Compound, Space group, Method, Result, lab value
L10 Ni2FeGa, -, r2SCAN, largest local moment 3.12 μ_B; saturation magnetisation μ_0M_s 1.06 T; magnitude of the spin polarisation P at the Fermi energy 71 %; E(lowest non-FM order) − E(FM) 12 meV per magnetic atom, Ni2FeGa (orthorhombic martensite): saturation moment per atom 0.792 μB (5 K)
NaLi3Rh2O6(021) slab, C2/m, r2SCAN, E_vac − E_F 4.45 eV, -